Computed values

1. amorphous As14Te86: r2SCAN+rVV10 (remark: a learned potential made the glass) mean coordination 2.347, formation energy 0.123 eV/atom